DFT results

compound & space group & system & functional & remark & result & experiment \\
\hline
N3 Sc1 Si1 Sr1 Ti3 & Cmcm & - & r²SCAN & the magnetic order is undecided & magnetic moment 0.00 μB per atom & - \\
Ga(NO2)3 & R-3c & - & HSE06 & - & computed band gap 4.66 eV & - \\
Co4 Fe3 Ga1 & Im$\bar{3}$m & - & r²SCAN & - & bulk modulus 204 GPa & - \\
Ba1 Cu2 S4 Si1 & I$\bar{4}$2m & - & r²SCAN & - & formation energy -1.04 eV per atom & - \\
Al4 Cu1 Fe3 & P1 & - & r²SCAN & the magnetic order is undecided & magnetic moment 0.00 μB per atom & - \\
Al11 Cu1 Mo5 Zn3 & C2 & - & r²SCAN & - & volume 14.5 Å³ per atom & - \\
Cs1 F4 Gd1 & P2$_{1}$/m & - & r²SCAN & the magnetic order is undecided & largest atomic moment 6.84 μB; magnetisation 0.00 T; lead of parallel spins over the best other order 0.0 meV per magnetic atom & - \\
Ba5 O11 Ru2(130) slab & C2/c & - & r2SCAN+rVV10 & - & surface energy 0.97 J/m² & - \\
Fe1 Ge1 Ir1 Rh1(112) slab & I$\bar{4}$m2 & - & r²SCAN & - & surface energy 1.51 J/m² & - \\
Al3 N3 Ti5 & P3m1 & - & r2SCAN+rVV10 & - & formation energy -1.31 eV per atom & - \\
Pt2 Sr5 Zn5 & C2/m & neutral missing Zn atom (v$_{\mathrm{Zn}}$) & r²SCAN & - & change of the net moment by a vacancy 0.00 μB & - \\
Pb1 Te32 Zn31(001) slab & P$\bar{4}$m2 & - & r2SCAN+rVV10 & - & surface energy 0.53 J/m² & - \\
Li2 Mo3 Ni2 O12 & P$\bar{1}$ & - & r2SCAN+U & - & volume 13.3 Å³ per atom & - \\
Mg2Nb2O7 & P1 & no spin & r2SCANh & - & formation energy -2.96 eV per atom & - \\
Be11 Se12 Yb1 & P31m & - & HSE06 & - & density 3.51 g/cm³; energy above competing phases 291 meV/atom & - \\
S10 Sc3 Ta2 & P$\bar{1}$ & without spin polarization & r2SCAN+D4 & - & formation energy -1.55 eV per atom & - \\
As4 Ba2 Ga1 Ta1 & I$\bar{4}$ & - & HSE06 & - & formation energy -0.71 eV per atom & - \\
MoCrAl4 & F222 & no spin & r²SCAN & - & density 4.88 g/cm³; cohesive energy 3.97 eV/atom; states at Fermi level 0.53 per eV per atom & - \\
O9 Te4 & R$\bar{3}$ & - & r2SCAN+D4 & - & density 5.92 g/cm³; energy above competing phases -6 meV/atom & density 5.9 g/cm³ (single crystal) \\
LiNbO3-type PbZnO$_{3}$ & - & - & HSE06 & - & volume 12.2 Å³ per atom & - \\
Ca3 Mg22 Sc1 Y3 & R3m & - & r²SCAN & - & volume 25.8 Å³ per atom & - \\
Sr2LaTaO6 & P21/c & (100) surface & RPBE & - & adsorption energy of H by RPBE 0.92 eV & - \\
Ga4 P10 Si9 Te3 & Pm$\bar{3}$ & - & HSE06 & - & computed least direct gap 0.92 eV & - \\
Co5 Ge1 & P$\bar{3}$m1 & - & r²SCAN & - & formation energy 0.00 eV per atom & - \\
NaTi2Ta2N5 & C2/m & (010) surface & r²SCAN & - & surface energy 1.07 J/m² & - \\
In1 S2 Y1 & C2 & - & HSE06 & - & computed least direct gap 1.14 eV & - \\
Ho3Pt2 & C2/m & - & r²SCAN & 4f moments left out & magnetic moment 0.06 μB per atom & - \\
Ag4 O7 V2 & C2/c & - & r²SCAN & - & formation energy -1.46 eV per atom & - \\
Al1 Cu1 P4 Sn2 & I$\bar{4}$ & - & r2SCAN+rVV10 & - & shear modulus 45 GPa; Young's modulus 115 GPa & - \\
Au2 O4 Pb1 & I4$_{1}$/a & - & G0W0 from r2SCAN (with r2SCAN's spin-orbit coupling added) & - & computed least direct gap by G0W0 with spin-orbit coupling 2.07 eV; computed excess of the least direct gap over the band gap by G0W0 with spin-orbit coupling 0.41 eV & - \\
Ag3 O7 Si2 Y1 & P6$_{3}$/m & - & r²SCAN & - & shear modulus 30 GPa; Young's modulus 82 GPa & - \\
Ca3Sc4O9 & C2/m & - & r²SCAN & - & density 3.80 g/cm³; energy above competing phases 29 meV/atom; cohesive energy 6.60 eV/atom & - \\